r2SCAN predicts that Na2ClO4F (#62) has an energy of formation of -1.20 eV/atom. r²SCAN+rVV10 predicts that K2NaSc3Zr2O10 (Cm) has an energy of formation of -3.29 eV/atom. PBE predicts that InPdTb (#189) has an energy of formation of -0.82 eV/atom. r2SCAN gives ordered Cs0.5Li0.5Br (#129) a shear modulus of 6.8 GPa and a Young's modulus of 18 GPa. HSE06 gives K2Se2S (#36) a theoretical band gap of 1.81 eV. r²SCAN+rVV10 gives Mn2SbF7 (#8) a theoretical band gap of 3.05 eV. r2SCAN predicts that Ni4SiAs (#31) has a net moment of 0.00 μB/atom. PBE gives KMnSn (P4/nmm) a density of 3.85 g/cm³, an energy above competing phases of 290 meV/atom, a cohesive energy of 2.56 eV/atom and a states at Fermi level of 0.35 per eV per atom. the learned potential PET-OMATPES, at its own relaxed structure and not DFT's predicts that K2Mn2Te2O9 (R3) has a volume, as a learned potential alone relaxes it of 14.62 Å³ per atom, a formation energy, as a learned potential alone relaxes it of -1.652 eV per atom and an energy above rivals, as a learned potential alone relaxes it of 74 meV per atom. r2SCAN predicts that Mn2Li6O5 (#5) has a density of 3.10 g/cm³ and a cohesive energy of 4.26 eV/atom. r²SCAN+rVV10 predicts that MnNaC4Sb (#63) has a density of 3.67 g/cm³, an energy above competing phases of 60 meV/atom, a cohesive energy of 5.61 eV/atom and a states at Fermi level of 0.11 per eV per atom. r2SCAN predicts that Rh7Mg4As6 (#229) has a density of 7.96 g/cm³, an energy above competing phases of -72 meV/atom, a cohesive energy of 4.36 eV/atom and a states at Fermi level of 0.33 per eV per atom. PBE gives Fe2MnSiO6 (#2) an energy of formation of -1.73 eV/atom. r2SCAN gives FeF3 (iron trifluoride) (#204) (element: Fe) a range of the isomer shifts of ⁵⁷Fe's sites of 0.00 mm/s and a quadrupole splitting of ⁵⁷Fe of 0.00 mm/s. r2SCAN gives Ca(ClO4)2 (calcium perchlorate) (#2) a density of 2.43 g/cm³ and a cohesive energy of 3.15 eV/atom. When Ca(ClO4)2 (Pbca) is measured, the density is 2.65 g/cm³ (298 K). r²SCAN+rVV10 gives VCrLiF6 (#102) a density of 3.79 g/cm³, an energy above competing phases of -7 meV/atom and a cohesive energy of 4.89 eV/atom.